Calculated properties

crystal, case, functional, remark, "maximum energy climb along the path through desorption, from any state to a later one [eV]"
"a-InGaZnO₄ surface, OH coverage 6.9 nm⁻²", "etch step *Ga + *OH + HI(g) → *Ga-I + H2O(g) (HI turning OH into H2O, with its I going to Ga), surface unit cell of 1.16 nm²", rev-vdW-DF2//r2SCAN+rVV10, "not checked against measurements; no saddle was found; one patch of a glass that a learned potential made; the barrier from the intact adsorbed state is unknown; the surface is metastable, as it has a lower form", 0.64
amorphous HfF4, "ligand transfer F* + Hhfac → hfac* + HF, which hands hfac to a top Hf atom (originally bonded to 6 F), 1.39 nm² cell", rev-vdW-DF2//r2SCAN+rVV10, r2SCAN+rVV10 missed its lab check on barriers; a lower path may exist; one site of one small amorphous model; the product has a lower form; the saddle may be that of another motion, 1.84